{"compound": "Al4 Pt1 Ru3", "space_group": "Pmmm", "system": "Ga_Al defect (next to 6 Al, 2 Pt and 6 Ru), on 1 of 16 sublattice sites", "method": "optB88-vdW", "remark": "doubtful: it includes the strain energy of another functional's geometry", "ΔE_sub [eV]": 0.93}
{"compound": "A15 trichromium silicide", "system": "Mg_Si defect, on 1 of 8 sublattice sites", "method": "PBEsol", "ΔE_sub [eV]": 3.71}